Calculated properties

Formula & System & Functional & Remark & ¹⁷O QCC (C_Q) [MHz] \\
\hline
InGaZnO$_{4}$ quenched into the amorphous state at 270 K ps⁻¹ & O atom (bonded to 3 In and 1 Ga; 2.92 Å from the defect) at an O vacancy holding one H (charge +1; as H on metal; the missing O was bonded to 2 In, 1 Ga and 1 Zn; nearest metals Ga at 1.8 Å, In at 2.2 Å, In at 2.3 Å, Zn at 2.4 Å and In at 3.6 Å) & LAK on r2SCAN geometries & such values missed their lab check; a learned potential made the glass & 1.81 \\